Simulation summary

(11-20) Ti₄C₃N surface (space group No. 166), film thickness 4.5 Å; MACE-MPA-0 (machine-learned potential); surface energy σ 3.41 J/m^2
NiSbS (space group P213); r²SCAN; density of states N(E) averaged over approximately E_F ± 0.4 eV 0.408 states/eV per atom
rock-salt AlAs, silicon-for-aluminum substitution (SiAl), 1-in-16 replacement; r²SCAN; a-axis length 5.254 angstrom; average distance from the dopant site to its 6 nearest neighbors 2.586 angstrom; per-atom volume change ΔV/V_0 -0.293 %
ordered Al₀.₂₅In₀.₇₅N (space group No. 215), neutral oxygen in an interstitial position (Oᵢ), 32 atoms per supercell; r2SCAN+rVV10; computed largest E_g near the Fermi energy 0.621 eV; computed E_gap (HOMO-LUMO) 0.621 eV
(11-20) CrMoCN surface (space group No. 156), film thickness 5.6 Å; PBE (remark: doubtful); E_vac − E_F 4.21 eV
Al₂CS (space group No. 166); PBE; density of states N(E) averaged over approximately E_F ± 0.4 eV 0.053 states/eV per atom
Co, (0001) thin film, thickness ~8 Å, Ir replacing the outermost Co atoms; PBEsol; net magnetic moment μ 0.92 μB per atom
GeSi₅ (space group No. 11); GW (G0W0@PBE); computed electronic band gap 1.00 eV
Bi2Te2Se (space group R-3m), sheet, 2 layers; LDA; VBM depth below vacuum 5.14 eV
BiSbSeTe₂ (space group No. 12), 2D sheet, 2-layer; r2SCAN+D4; VBM depth below vacuum 5.14 eV
ordered Mg₀.₅Zn₀.₅O (space group No. 123); HSE06; computed electronic band gap 3.22 eV; vs experimental value: Mg0.5Zn0.5O (alloy): band gap 4.5 eV (film, metastable solid solution)
NbFeSb half-Heusler, neutral copper in an interstitial position (Cuᵢ), 24 atoms per supercell; PBE (remark: doubtful: the moment doesn't fit the electron count, so bands are partly filled on this k-mesh); net spin magnetisation per cell 0.633 μ_B; maximum spin magnetic moment on a single atom 0.120 μ_B
TiVTe₄, 2D sheet; PBEsol; E_vac − E_F 4.75 eV
Mo₃SnS₈ (space group No. 187); vdW-DF (remark: doubtful: it includes the strain energy of another functional's geometry); formation enthalpy -0.78 eV per atom
ZnAlGaSe₄ (space group No. 82); HSE06@PBE; computed largest E_g near the Fermi energy 2.880 eV; computed E_gap (HOMO-LUMO) 2.880 eV
Sn₂GeS₂Se₄ (space group No. 8), 2D sheet, 2-layer; PBE+D3(BJ); cleavage energy E_cl 0.37 J/m^2
(11-20) GaTaC₂ surface (space group No. 160), film thickness 8.6 Å; PBE; avg. NN distance r_NN 2.005 angstrom; film thickness (nucleus to nucleus) 6.963 angstrom; smallest interatomic separation 1.936 angstrom
IrCoAl₂ (space group No. 123), gallium-for-aluminum substitution (GaAl), dopant: Ga, 12.5%; PBEsol; density of states N(E) averaged over approximately E_F ± 0.4 eV 0.321 states/eV per atom; spin polarisation in the vicinity of the Fermi level 11.17 %; net spin magnetisation per cell 0.889 μ_B; maximum spin magnetic moment on a single atom 0.282 μ_B
(110) B1 PbS surface, film thickness 14.6 Å; HSE06; E_vac − E_CBM 4.02 eV; vs experimental value: PbS (Fm-3m): electron affinity 4.6 eV (300 K)
PtCdPb, (110) film, about 9 Å thick, with Ag for the outermost Cd; PBE; computed electronic band gap 0.00 eV
Li2Si (space group R-3m), (11-20) surface, 8.6 Å film; PBEsol; E_vac − E_F 3.28 eV
NaCo₅O₃F₅ (space group No. 8), neutral hydrogen in an interstitial position (Hᵢ), 28 atoms per supercell; PBE (remark: not the ground state); largest host-atom relaxation distance 0.265 angstrom
TlGaSeTe (space group No. 160); PBE+D3(BJ); density of states N(E) averaged over approximately E_F ± 0.2 eV 0.114 states/eV per atom
TaNb₂Ru₉ (space group No. 164); LDA; computed electronic band gap 0.00 eV
(110) Hf₂VRh surface (space group No. 123), film thickness 6.8 Å; PBEsol; avg. NN distance r_NN 2.718 angstrom; film thickness (nucleus to nucleus) 4.535 angstrom; smallest interatomic separation 2.646 angstrom
ordered Sn₀.₁₂₅Ge₀.₆₂₅Si₀.₂₅ (space group No. 156), phosphorus-for-silicon substitution (PSi) (site 2 of 2), 1-in-8 replacement; PBEsol; energy of substitution 0.28 eV
In₃Ga₃PAs₅ (space group No. 156); PBE (remark: doubtful); arithmetic mean of the Voigt and Reuss shear moduli 27.29 GPa; Hill Young's modulus E_H 70.20 GPa; C11 89.63 GPa; C12 44.99 GPa; C13 25.74 GPa; C33 120.7 GPa
ordered Sn₀.₂₅Si₀.₇₅ (space group No. 156); GFN1-xTB (tight binding); volume per atom 24.1 A^3/atom
MnAu₂ (space group No. 139), neutral vacant gold site (VAu), 27 atoms per supercell; vdW-DF-cx; density of states N(E) averaged over approximately E_F ± 0.4 eV 0.392 states/eV per atom; spin polarisation in the vicinity of the Fermi level -16.45 %; net spin magnetisation per cell 36.22 μ_B; maximum spin magnetic moment on a single atom 4.066 μ_B
(111) Fe₃Si surface (space group No. 221), film thickness 4.1 Å; PBE; net magnetic moment μ 1.68 μB per atom
WCrS₂Se₂ (space group No. 156), arsenic-for-sulfur substitution (AsS) (next to 3 Cr), 1-in-8 replacement; rev-vdW-DF2; computed E_gap (HOMO-LUMO) 0.000 eV
Zr₂GeSiO₈ (space group No. 82), neutral vacant oxygen site (VO) (next to 1 Ge), 24-atom supercell, referenced to the pure elements; MACE-MPA-0 (machine-learned potential); E_form 3.98 eV